DFT results

Within RPBE ΔSCF on r2SCAN+rVV10 geometries, an S atom (bonded to 4 F, and to 2 Ru of the surface) of intact adsorbed SF4 on clean Ru(0001) surface (coverage 0.99 per nm²) (remark: its lab check passed, but had no case like this; at best metastable, as a reacted form is lower) is found to have a core-level S 2p3/2 binding energy (from the Fermi level, calibrated to one measured line) of 166.27 eV.
An S atom (in F3S, which has no bond to the surface; bonded to 3 F) of reacted SF6 (split into F3S (with no bond to the surface) and 3 × F (on Cu)) on clean Cu(111) surface (coverage 1.14 per nm²) was studied in r2SCAN ΔSCF on r2SCAN+rVV10 geometries (remark: its lab check passed, but had no case like this; other products may be lower; a charge-transfer final state, so the main line may lie higher), where its core-level S 2p3/2 binding energy (from the Fermi level, calibrated to one measured line) equals 168.76 eV.